Calculations on the (10-10) surface of GdAuSn (space group P63mc) (4.0 Å film) with HSE06 yield a workfunction of 4.38 eV. With r²SCAN, we obtain for Fe replacing Cu (site 3 of 3) in orthorhombic CoCu3Y4 (space group #25) (1/12 substitution) a substitutional energy of 1.54 eV. Calculations on a (010)-oriented surface of monoclinic GeNiV (space group #11) (4.0 Å thick) with MACE-MPA-0 (machine-learned potential) yield an E_surf of 1.80 J m⁻². With r2SCAN+D3(BJ), we obtain for HfTaNb2S8 (space group C2/m) a lattice parameter a of 13.14 Å, a unit-cell parameter b of 3.428 Å, a c lattice constant of 11.88 Å, a volumetric mass density of 5.554 g cm⁻³, an average nearest-neighbor distance ⟨d_NN⟩ of 2.466 Å and a β angle of the conventional unit cell of 116.4 degrees. With PET-OMat-S (machine-learned potential), we obtain for Y replacing Sr (site 1 of 2) in tetragonal O9RuSr3Zr2 (space group #123) (1/6 substitution) a substitutional energy of -0.13 eV. Calculations on tetragonal Al4CoCu2Pt (space group #139) with PBEsol yield a density of states N(E) averaged over approximately E_F ± 0.4 eV of 0.399 states/eV per atom and an energy of mixing ΔE_mix (reference states: PtCu3Al4 and PtCo3Al4, both in space group Im-3m) of -6.702 meV atom⁻¹. Calculations on trigonal Ca2Cl2S (space group #164) with rVV10 yield a cell volume per atom of 25.6 Å^3/atom. With rev-vdW-DF2, we obtain for a neutral missing Au atom in trigonal AgAuPd2Sn4 (space group #164) (periodic cell with 32 atoms) a density of states N(E) averaged over approximately E_F ± 0.4 eV of 0.438 states/eV per atom. Calculations on the (11-20) surface of Ba2NiCu (space group R3m) (6.4 Å film) with HISS yield a theoretical VBM–CBM gap of 0.00 eV. With PBEsol, we obtain for monoclinic CuMg2Si4Sr2Zn3 (space group #8) an average distance d_avg from Zn to the 3 nearest atoms of 2.442 Å and an average distance d_avg from Cu to the 3 nearest atoms of 2.392 Å. Calculations on trigonal CuSbSn (space group #156) with LDA (remark: doubtful: it includes the strain energy of another functional's geometry) yield an enthalpy of formation of 0.06 eV per atom. Calculations on a neutral missing Ge atom in rhombohedral GeNSc2 (space group #166) (periodic cell with 28 atoms) with PBEsol yield a density of states N(E) averaged over approximately E_F ± 0.4 eV of 0.384 states/eV per atom. With r²SCAN, we obtain for substitutional Ti (14-fold site) in cubic tungsten (W) (space group #223) (x_Ti = 3.12%) a lattice parameter a of 5.052 Å, an average bond length at the dopant site (14 nearest neighbors) of 2.934 Å and a volume change per atom of -0.057 %. Calculations on monoclinic SSe3SnTi (space group #6) with r2SCAN+D3(BJ) yield a mean interlayer spacing ⟨d⟩ of 6.023 Å. Calculations on a neutral N vacancy (site 1 of 8) in In3GaAl4N8 (space group Pm) (32-atom cell, from the pure elements) with PBEsol yield a formation enthalpy of 4.33 eV. With r²SCAN, we obtain for a (010)-oriented surface of monoclinic C2NY6 (space group #12) (7.1 Å thick) an E_surf of 1.37 J m⁻². Calculations on neutral antisite Mg on the Hg sublattice (site 1 of 2) in trigonal Hg2Mg3Te6Zn (space group #156) (periodic cell with 36 atoms) with r2SCAN50 yield a theoretical widest band gap in the vicinity of the Fermi level of 3.517 eV and a theoretical energy of the lowest unoccupied state relative to the highest occupied state of 3.517 eV. With PBEsol, we obtain for a 2D sheet of ordered Hf0.5Zr0.25Ti0.25Te2 a workfunction of 4.84 eV. With r²SCAN, we obtain for a (100)-oriented surface of tetragonal Pd2Y3 (space group #127) (7.7 Å thick) an E_surf of 1.24 J m⁻². With PBEsol, we obtain for orthorhombic As2Sc3Se (space group #71) an enthalpy of formation of -1.56 eV per atom. Calculations on monoclinic At7IPb4 (space group #8) with r²SCAN (remark: doubtful: it includes the strain energy of another functional's geometry) yield an energy of mixing ΔE_mix (reference states: PbAt2 and PbI2, both in space group P63mc) of 0.005 meV atom⁻¹. Calculations on a (100)-oriented surface of orthorhombic ordered In0.8Al0.2As0.4Sb0.6 (space group #44) (4.4 Å thick) with r²SCAN yield an E_vac − E_CBM of 3.75 eV. With BEEF-vdW, we obtain for Sr3CaAl8 (space group P3m1) a density of states N(E) averaged over approximately E_F ± 0.4 eV of 0.489 states/eV per atom. With r²SCAN, we obtain for neutral antisite Sb on the Ru sublattice in half-Heusler HfRuSb (periodic cell with 24 atoms) a density of states N(E) averaged over approximately E_F ± 0.4 eV of 0.419 states/eV per atom. With PBEsol, we obtain for tetragonal Al4CuNiRu2 (space group #107) a second-order elastic constant C33 of 217.7 GPa, a second-order elastic constant C44 of 121.8 GPa, a Poisson's ratio ν_H in the Hill approximation of 0.295, a polycrystalline P-wave velocity of 6.541 km/s, a v_t (polycrystal) of 3.525 km/s and a Debye temperature from elastic wave velocities of 501.3 K. With r²SCAN, we obtain for PbRu2O6 (space group P-31m) a cell volume per atom of 13.3 Å^3/atom. With r²SCAN, we obtain for S replacing Te (site 1 of 2) in rhombohedral Bi3SbTe4Y8 (space group #166) (1/8 substitution) a substitutional energy of -0.67 eV. With vdW-DF2, we obtain for a neutral Rb vacancy (site 3 of 3) in Rb3KAu2Sb2 (space group Pm) (32-atom cell) (remark: doubtful: the moment doesn't fit the electron count, so bands are partly filled on this k-mesh) a total spin moment per cell of 0.583 μB and a highest spin magnetic moment among all atomic sites of 0.039 μB. Calculations on a neutral missing O atom (site 2 of 3) in monoclinic IrO5V (space group #15) (periodic cell with 28 atoms) with r2SCAN+D3(BJ) yield a density of states N(E) averaged over approximately E_F ± 0.4 eV of 0.398 states/eV per atom. With LDA, we obtain for a neutral missing Pd atom (site 2 of 3) in tetragonal AlPd3 (space group #127) (32-atom cell, Al-rich growth conditions) (remark: doubtful: a label or description may not fit the structure that was computed) a formation enthalpy of 0.77 eV. Calculations on a (100)-oriented surface of monoclinic BiBrMnS2 (space group #12) (18.7 Å thick) with PBEsol (remark: not the ground state) yield a magnetic moment of 0.98 Bohr magnetons per atom. With HSE06, we obtain for orthorhombic InNbTi2 (space group #63) a density of states N(E) averaged over approximately E_F ± 0.2 eV of 0.733 states/eV per atom.